Computed values

[r²SCAN] Pb2Cs2STe2 in C2/m, no. 12: CBM effective mass = 0.65 m0
[MACE-MPA-0 (machine-learned potential)] GaAlIn2Se4 in C2, no. 5 (remark: doubtful: the cell and its end members may not have kept one structure): mixing enthalpy with respect to C2/c InGaSe2 and C2/c InAlSe2 = 3.554 meV/atom
[GGA-PBEsol] SnCdK2S4 in C2, no. 5, under uniaxial strain of +1.6% in the [010] direction: static εr = 9.3
[HSE] wurtzite AlN in P63mc, -1% uniaxial strain along [0001]: calculated bandgap energy = 5.62 eV [experiment: unstrained AlN (2H, P63mc): band gap 6.2 eV (direct)]
[LDA] Pb2TeBr2 in R-3m, no. 166: heat of formation = -0.81 eV atom⁻¹
[PET-OMAD-S (machine-learned potential)] TaNbAsBi in Pmm2, no. 25 (remark: without LO-TO splitting): highest phonon wavenumber at q = 0 (without LO–TO splitting) = 252 1/cm
[LDA] 1T-PtS2 in P-3m1, no. 164: calculated bandgap energy = 0.53 eV [experiment: band gap 0.95 eV (layer-type structure)]
[PET-OMat-S (machine-learned potential)] SnSi2 in I-4m2, no. 119, (001) biaxial strain, ε = +2%: strain-induced change in total energy = 6.582 meV/atom, mean in-plane stress σ∥ (positive = tensile) = 2.044 GPa
[GGA-PBEsol] Lu2HfO5 in Cmcm: mean atomic volume = 14.7 Å3/atom
[LAK] NiCoBaP2 in I-4m2, no. 119: DOS within ~0.2 eV of EF = 0.516 states/eV per atom, spin polarisation near the Fermi level = 26.74 %, largest single-site spin moment (m_max) = 1.364 μB
[PET-OMAD-S (machine-learned potential)] InGa5BP7 in R3m (remark: without LO-TO splitting): highest phonon wavenumber at q = 0 (without LO–TO splitting) = 707 1/cm
[vdW-DF-C09] InBaSiH in P3m1, no. 156: heat of formation = -0.49 eV atom⁻¹